| Crystal | Space group | Functional | Remark | Result |
|---|---|---|---|---|
| Na5PS | P4/mmm | PBEsol+D3 | doubtful | directional harmonic mean hole mass ⟨1/m$_{h}$*⟩⁻¹ 0.682 mₑ |
| KNaAl2Po3Te | C2 | DFT (LDA) | - | directional harmonic mean hole mass ⟨1/m$_{h}$*⟩⁻¹ 0.428 mₑ; formation energy referenced to the Fmm2 phases of Na$_{2}$Al$_{2}$Po$_{3}$Te and K$_{2}$Al$_{2}$Po$_{3}$Te 2.924 meV per atom |